{"compound": "gas-phase dissociative ionization e⁻ + RhCp(CO)(CNMe) → RhCp(CNMe) + CO⁺ + 2 e⁻", "system": "CNMe: methyl isocyanide", "method": "PBE0-D3(BJ)//ωB97X-D3(BJ)", "remark": "not checked against measurements; a ground state's spin is unsure", "thermochemical threshold Eth(0 K) [eV]": 16.48}